{"formula": "TiSi2", "sg": "Fddd", "case": "Nb migration by the interstitial mechanism, axes a < b < c", "xc": "DFT-r2SCAN", "magnetic moment of Nb (at the transition state) [μB]": 0.0, "relaxation volume (at the transition state) [Å³]": 27.9, "shortest Nb-Si distance (at the transition state) [Å]": 2.45, "shortest Nb-Ti distance (at the transition state) [Å]": 2.50}